First-principles data

## SnS (dopant: Na, doping density: 10^19.11/cm³, growth: 390 °C at anion share 1)
Our DFT code (r²SCAN) results
remark: an upper limit
base-10 logarithm of the compensating charge per cubic centimeter: 12

## SnO (dopant: Na, doping density: 10^18.8/cm³, growth: 500 °C at anion share 1)
Our DFT code (r²SCAN) results
remark: an upper limit
base-10 logarithm of the compensating charge per cubic centimeter: 12

## WS2, doped with 10^20.3 cm⁻³ Nb, grown at 1100 °C with anion share 0.85
HSE06 defect energies with mass action results
remark: an upper limit
base-10 logarithm of the compensating charge per cubic centimeter: 12

## Al-doped 4H-SiC (N_Al = 10^17.5 cm⁻³, T_growth = 1450 °C, anion share = 1)
Our DFT code (r²SCAN) results
remark: an upper limit
base-10 logarithm of the compensating charge per cubic centimeter: 12

## crystal of Cu₂O with nitrogen doping of 10^16 per cm³, thermally annealed at 600 °C following 1000 °C growth at anion share 0.55 under hydrogen at 10^0 bar
VASP (PBEsol with hybrid band edges) results
remark: hydrogen from H2 or its compound with the anion, whichever gives it the lower chemical potential
base-10 logarithm of the compensating charge per cubic centimeter: 19.44
log₁₀(solubility/cm⁻³): 15.39
dopant supersaturation: 0.155 eV

## 900 °C-grown Ge with 10^20/cm³ Ga doping and 10^20.7/cm³ Sn co-doping
Our DFT code (r²SCAN) results
remark: an upper limit
base-10 logarithm of the compensating charge per cubic centimeter: 12

## (Mg, Ag)-codoped CuAlO₂ (10^15.7 and 10^16 cm⁻³, respectively) grown with copper share 0.9 and anion share 0.2 at 688 °C
VASP (PBEsol with hybrid band edges) results
remark: an upper limit
base-10 logarithm of the compensating charge per cubic centimeter: 12

## AlSb, doped with 10^17.6 cm⁻³ Mg, grown at 680 °C with anion share 0.3 and 10^−1 bar of hydrogen, annealed at 450 °C
Our DFT code (r²SCAN) results
remark: an upper limit
base-10 logarithm of the compensating charge per cubic centimeter: 12

## GeO2 with 35% SnO2, doped with 10^15 cm⁻³ Ga, grown at 800 °C with anion share 1 and 10^−1 bar of hydrogen, annealed at 750 °C
VASP (PBEsol) results
remark: hydrogen from H2 or its compound with the anion, whichever gives it the lower chemical potential; an upper limit
base-10 logarithm of the compensating charge per cubic centimeter: 12

## 10^18 cm⁻³ Ga-doped germanium grown at a temperature of 900 °C
VASP (PBEsol with hybrid band edges) results
remark: an upper limit
base-10 logarithm of the compensating charge per cubic centimeter: 12

## MoTe₂ (dopant: Nb, doping density: 10^20.6/cm³, growth: 800 °C at anion share 0.6)
VASP (PBEsol with hybrid band edges) results
remark: an upper limit
base-10 logarithm of the compensating charge per cubic centimeter: 12

## WS₂ (dopant: Sb, doping density: 10^15.7/cm³, growth: 775 °C at anion share 0.6)
VASP (PBEsol with hybrid band edges) results
remark: an upper limit
base-10 logarithm of the compensating charge per cubic centimeter: 12